InAl3N4 (Amm2) by r2SCAN => lowest zone-centre optic mode frequency (negative when imaginary) 136.2 cm^-1, average lattice thermal conductivity at 300 K 85.62 W m⁻¹ K⁻¹, directionally averaged lattice thermal conductivity at 300 K without isotope scattering 86.17 W m⁻¹ K⁻¹